With HSE06, we obtain for Ba$_6$SbB$_3$S$_{12}$ (P2$_1$/c) (structure relaxed with r2SCAN+rVV10) a calculated band gap of 3.36 eV.
When HfAu (P4/nmm) is measured, a = 3.46 Å (TiCu type (B11)). With B3LYP, we obtain for HfAu (P4/nmm) a lattice constant a of 3.532 Å and a lattice constant c of 6.467 Å.
Experimentally, HoFeO3 (Pnma) has a saturation moment per atom of 0.0082 μB (orthoferrite, in a saturating field, weak ferromagnetic moment of canted antiferromagnet). Calculations on HoFeO$_3$ (Pnma) with PBE+U (remark: in its own antiferromagnetic order; 4f moments left out) yield a net moment of 0.00 μB per atom.
With LDA, we obtain for TlAgSe2 (P-31m) (remark: it relaxed far from the starting structure) a net moment of 0.00 μB per atom.